- AlZnZr₂ [#123]: r2SCAN meta-GGA cell parameter a 3.047 Å, c lattice constant 8.076 Å, ρ 6.088 g/cm3, ⟨d_NN⟩ 2.941 Å